Computed values

Formula; System; Functional; Remark; Em (hop into adjacent W vacancy) [eV]
substitutional indium on an tungsten site in a-WSi2; mean of the per-site values; r2SCAN meta-GGA; "not checked against measurements; a learned potential made the glass; sites were chosen for an easy hop of the host's atom"; 0.95